First-principles data

CuMnZn3Zr (R3m, #160) by HSEsol (remark: doubtful: it includes the strain energy of another functional's geometry) → mixing energy relative to ZrMnZn4 and ZrMnCu4 in the F-43m structure -28.27 meV per atom